BLYP run on Na3AgSb4Se7S (Cm, No. 8) (remark: doubtful: it includes the strain energy of another functional's geometry) finished: energy relative to the composition-weighted average of Ag4Sb4Se7S and Na4Sb4Se7S in their R3m forms = -2.563 meV per atom
GGA-PBEsol run on NaAg3Sb4Se7S (R3m, No. 160) finished: energy relative to the composition-weighted average of Ag4Sb4Se7S and Na4Sb4Se7S in their R3m forms = 12.69 meV per atom
HSE06 hybrid DFT run on Na2Ag2Sb4Se7S (Cm) (remark: doubtful: it includes the strain energy of another functional's geometry) finished: energy relative to the composition-weighted average of Ag4Sb4Se7S and Na4Sb4Se7S in their R3m forms = 0.768 meV per atom